Computed values

formula & space group & system & method & result \\
\hline
alpha-As$_{2}$Te$_{3}$ & - & H interstitial & r2SCAN+rVV10 & nearest-neighbour H–Te distance, charge state +1 1.70 angstrom; nearest-neighbour H–As distance, charge state -1 1.56 angstrom \\
alpha-TeO2 & P41212 & H on O's site & r²SCAN & nearest-neighbour H–Te distance, charge state +1 1.69 angstrom; hydrogen displacement from the lattice site in the +1 charge state 0.38 angstrom; nearest-neighbour H–Te distance, charge state -1 1.71 angstrom; hydrogen displacement from the lattice site in the -1 charge state 1.00 angstrom \\
rhombohedral Bi$_{2}$Te$_{3}$ & - & H interstitial & HSE06 & nearest-neighbour H–Te distance, charge state +1 1.94 angstrom; nearest-neighbour H–Bi distance, charge state -1 1.82 angstrom \\